## AgGe$_2$P$_3$ (Imm2)
DFT (LDA) results
remark: doubtful: it includes the strain energy of another functional's geometry
energy of formation: 0.01 eV per atom

## La$_2$W intermetallic (I4/mmm)
DFT-PBEsol results
lowest optical phonon at the zone centre (negative if imaginary): -66.42 cm⁻¹

## CrNbN2 (Cm)
DFT-PBEsol results
calculated band gap: 0.00 eV

## C$_6$H$_{22}$Br$_4$N$_2$Sn (P$\bar{1}$), at 2 GPa
DFT (LDA) results
calculated smallest direct gap: 4.021 eV

## Sb (R$\bar{3}$m)
HSE06+D3(BJ) results
density of states within about 0.2 eV of the Fermi level: 0.186 states/eV per atom

## Nb4Co3Ni3Ga2 (Pm)
DFT-HSE06 results
density of states within about 0.4 eV of the Fermi level: 0.751 states/eV per atom

## WPt$_4$ intermetallic (I4/m)
DFT (LDA) results
remark: doubtful: it includes the strain energy of another functional's geometry
energy of formation: -0.28 eV per atom

## barium copper telluride BaCuTe$_2$ (P4/nmm)
PET-MAD-S 1.6 (machine-learned potential) results
remark: without LO-TO splitting
top optical phonon: 188 cm⁻¹

## KB3S5 (P1)
PET-OMat-S (machine-learned potential) results
shear modulus (Hill average): 11.37 GPa
Young's modulus (Hill average): 28.99 GPa
Poisson's ratio (Hill average): 0.275
longitudinal speed of sound in a polycrystal: 4.335 km/s
transverse speed of sound in a polycrystal: 2.415 km/s
elastic Debye temperature: 286.0 K

## zirconium sulfide ZrS$_2$ (R$\bar{3}$m)
r2SCAN+rVV10 results
calculated band gap: 1.09 eV
experimental value: ZrS2 (P-3m1): band gap 1.7 eV

## gold indium tin antimonide Au$_4$In$_3$Sn$_3$Sb$_2$ (R3m), +1% biaxial strain in (0001), no Poisson relaxation
r2SCAN+SOC results
density of states within about 0.4 eV of the Fermi level: 0.414 states/eV per atom

## ReNi$_7$ intermetallic (Fm$\bar{3}$m)
DFT-PBEsol results
energy of formation: 0.07 eV per atom

## Hf3NiN (Cmcm)
PET-OMAD-S (machine-learned potential) results
bulk modulus: 164 GPa

## C$_{14}$H$_{16}$Cu$_2$N$_8$S$_4$ (P$\bar{1}$), at 1.5 GPa
r2SCAN+D3(BJ) results
largest spin moment on one atom: 0.509 μB

## lanthanum iridium germanide La$_4$Ir$_3$Ge (Pmm2), at 4.5 GPa
DFT-PBEsol results
volume: 22.8 Å³ per atom

## aluminum indium nitride AlIn$_2$N$_3$ (Cmc2$_1$)
DFT-PBEsol results
remark: doubtful
mean electronic relative permittivity: 7.005
long-wavelength refractive index (mean over directions): 2.647